DFT results

1. bilayer of ZrSSe (Se-Zr-S from the bottom) on GaSe in AbbA AbC stacking, bottom-up stacking notation, uppercase anions, strained into a commensurate 1×1 cell: LDA (remark: not checked against measurements) relative energy (AbbA BcA stacking taken as zero) 73.33 meV per unit cell, interlayer distance between facing atomic planes 3.624 Å, change in electrostatic potential from the bottom vacuum to the top vacuum -144.0 mV
2. B1 MgO, Re_Mg, charge +1, spin 1, about D4h symmetry, nucleus: Mg with 6 O at 2.06 to 2.15 Å, 3.02 Å from the atom with the most spin, mean of 8 alike: r²SCAN on HSE06 geometries (remark: the sign means little, as η is near 1) ²⁵Mg quadrupolar coupling constant CQ -1.57 MHz